rutile SnO$_{2}$ (-2% strain applied along the [100] axis) was studied in PBE+D3, where its hole mass (harmonic mean over directions) equals 1.906 m_e.
BaAlSiH [P3m1, No. 156] (-1% isotropic strain within the (0001) plane) was studied in LDA (VWN), where its hole mass (harmonic mean over directions) equals 0.553 m_e.
Ga$_{3}$AlPAs$_{3}$ [Cm, No. 8] (+2.4% equibiaxial strain in (010), other strain components zero) was studied in r²SCAN, where its hole mass (harmonic mean over directions) equals 0.163 m_e, its energy relative to the unstrained cell equals 13.93 meV/atom and its mean in-plane stress, positive in tension equals 4.137 GPa.
Within GGA-PBE, La$_{2}$YAl$_{3}$O$_{9}$ [P4/mmm, No. 123] (remark: doubtful) is found to have a hole mass (harmonic mean over directions) of 0.964 m_e.
InGaAlAs$_{3}$ [Cm, No. 8] was studied in PBEsol+D3, where its hole mass (harmonic mean over directions) equals 0.111 m_e.
Within AM05, ordered Ge$_{0.1875}$Si$_{0.8125}$ [Cm, No. 8] (+2% strain along [100], no Poisson relaxation) is found to have a hole mass (harmonic mean over directions) of 0.172 m_e.
Within r2SCAN+D3(BJ), ordered Sc$_{0.75}$Al$_{0.25}$N [Pm, No. 6] is found to have a hole mass (harmonic mean over directions) of 0.418 m_e.
TiGeSiO6 [P2] (-3% biaxial strain in the (001) plane, other dimensions held) was studied in GGA-PBEsol (remark: doubtful), where its hole mass (harmonic mean over directions) equals 2.537 m_e.
ordered Si$_{2.5}$Ge$_{0.5}$N$_{4}$ [Pm, No. 6] (-2.4% equibiaxial strain in (100), other strain components zero) was studied in AM05, where its hole mass (harmonic mean over directions) equals 1.039 m_e.
KMgYN$_{2}$ [P$\bar{4}$m2, No. 115] (at 3 GPa) was studied in GGA-PBEsol, where its hole mass (harmonic mean over directions) equals 2.599 m_e.
Within GGA-PBEsol, GeSiP$_{2}$O [Cc, No. 9] is found to have a hole mass (harmonic mean over directions) of 0.654 m_e, a shear modulus (Hill average) of 32.05 GPa, a Young's modulus (Hill average) of 72.64 GPa, a Poisson's ratio (Hill average) of 0.133 and a longitudinal speed of sound in a polycrystal of 4.872 km/s.
Within revTPSS, a nanosheet of ordered W$_{0.5}$Mo$_{0.5}$Te$_{2}$ is found to have a hole mass (harmonic mean over directions) of 0.551 m_e.
Within LAK, WMoSe2Te2 [P-6m2] (+1.5% uniaxial strain along [1-100]) is found to have a hole mass (harmonic mean over directions) of 0.999 m_e.
Within r²SCAN, La$_{2}$ScAlO$_{6}$ [P4/mmm, No. 123] (at 1.5 GPa) is found to have a hole mass (harmonic mean over directions) of 0.754 m_e.
GaAlO3 [R3] (+1% biaxial strain in the (0001) plane) was studied in GGA-PBEsol, where its hole mass (harmonic mean over directions) equals 1.596 m_e, its energy relative to the unstrained cell equals 2.748 meV/atom and its mean in-plane stress, positive in tension equals 4.821 GPa.
Within r²SCAN, YSc$_{2}$InN$_{4}$ [I$\bar{4}$m2, No. 119] is found to have a hole mass (harmonic mean over directions) of 0.426 m_e.
ordered Sn$_{0.5}$Si$_{0.5}$O$_{2}$ [F$\bar{4}$3m, No. 216] (at 0.5 GPa) was studied in GGA-PBEsol (remark: doubtful), where its hole mass (harmonic mean over directions) equals 2.512 m_e.
Within optB88-vdW, Sb$_{2}$Te$_{3}$ [Pnma, No. 62] (remark: doubtful) is found to have a hole mass (harmonic mean over directions) of 0.970 m_e. Experiment gives Sb2Te3 (trigonal, R-3m) a hole mass of 0.34 m_e (density-of-states).
InGaSSe [R3m, No. 160] was studied in LDA (VWN), where its hole mass (harmonic mean over directions) equals 0.200 m_e.
Within LAK, Cd$_{2}$HfSnO$_{6}$ [C2/m, No. 12] is found to have a hole mass (harmonic mean over directions) of 2.055 m_e.
Within GGA-PBE, AlNO$_{4}$ [P6$_{3}$mc, No. 186] (remark: doubtful) is found to have a hole mass (harmonic mean over directions) of 1.764 m_e.
A nanosheet of Hf$_{2}$ZrS$_{2}$Se$_{4}$ (in-plane uniaxial ε = +2.25%, ⊥ shortest lattice translation) was studied in r2SCAN+rVV10, where its hole mass (harmonic mean over directions) equals 0.226 m_e.
Within GGA-PBE, Y$_{2}$TaNbO$_{8}$ [C2, No. 5] (+2.4% isotropic strain within the (010) plane) (remark: doubtful) is found to have a hole mass (harmonic mean over directions) of 1.732 m_e.
Within RPBE, ordered AlSe$_{0.5}$S$_{0.5}$ [Pmn2$_{1}$, No. 31] is found to have a hole mass (harmonic mean over directions) of 0.781 m_e.